compound	case	theory	remark	harmonic wavenumber [cm-1]
amorphous SiO2 with a surface OH density of 4.1 nm⁻²	gain peak (mostly the O-H stretch of hydrogen-bonded OH bonded to Si; the lower in wavenumber of 2 such) in the infrared difference spectrum (after less before, reacting groups only, field normal to the surface, 20 cm-1 line width) of the step O-H* + SiMe3(NEt2) → O-SiMe2(NEt2)* + CH4, 1.5 nm² supercell	r2SCAN+rVV10	such values missed their lab check in r2SCAN+rVV10; one small patch, and a learned potential made the glass; the product may have lower forms	2834